Computed values

calcium fluoride (Fm-3m, cubic), rhenium on the calcium site | DD-RSH-CAM | nearest-neighbour distance dNN of Re (neighbour: F), charge -5: 2.92 Å | off-center displacement of Re (charge state -5): 0.84 Å